DFT results

crystal & system & method & remark & energy of the pair of substitutional S and a vacancy on Rh sites above the most stable state of S there [eV] \\
\hline
S diffusion along the coincident-site Rh(111)/TaN(0001) heterointerface (Ta-terminated, WC-type TaN) & matched at 16:13 surface cells, rotated by 13.9°, TaN strained by 1.5% and 1.5% & RPBE & the same calculation in r2SCAN missed its lab check; an idealized interface; may depend on the cell's width & 0.31 \\